DFT results

formula; symmetry; system; functional; result; experiment
Cs₂I₂KNaO; Immm, orthorhombic; biaxially strained by -1.2% in the (001) plane; hybrid DFT (HSE06); computed minimum direct energy gap 2.817 eV; -
ordered Mg₀.₅Hg₀.₅Te; P-4m2, tetragonal; biaxially strained by -0.5% in the (001) plane; hybrid DFT (HSE06); "computed minimum direct energy gap 1.369 eV; ΔE vs. the undeformed cell 0.224 meV per atom; half-trace of the in-plane stress tensor (compression negative) -0.209 GPa"; -
As₂Sr₃; P-3m1, trigonal; -; WC; computed minimum direct energy gap 0.735 eV; -
AgInS₂; P-4m2, tetragonal; -; hybrid DFT (HSE06); computed minimum direct energy gap 1.332 eV; AgInS2 (tetragonal chalcopyrite, I-42d): band gap = 1.87 eV